| crystal | space group | system | theory | remark | mean atomic volume [A^3/atom] |
|---|---|---|---|---|---|
| ordered Ge$_{0.5}$Si$_{0.5}$O$_{2}$ | No. 65 | under 9 GPa | r2SCAN | - | 8.3 |
| tetrapalladium sulfide | No. 114 | +3.6% strain applied along the [100] axis | PET-OMat-S (machine-learned potential) | - | 15.4 |
| AlGaInN$_{3}$ | No. 156 | under 10 GPa | PBEsol | - | 11.7 |
| Co$_{2}$RuV | No. 123 | - | SevenNet-l3i5 (machine-learned potential) | - | 12.0 |
| NiTa | No. 123 | - | HISS | - | 13.9 |
| BiSb3S4Te2 | Pm | - | HSE06+D3(BJ) | - | 26.1 |
| Eu$_{2}$O$_{2}$Se | No. 164 | -1% strain applied along the [11$\bar{2}$0] axis | SevenNet-l3i5 (machine-learned potential) | - | 19.4 |
| lanthanum diantimonide | No. 14 | - | SevenNet-0 (machine-learned potential) | doubtful | 30.7 |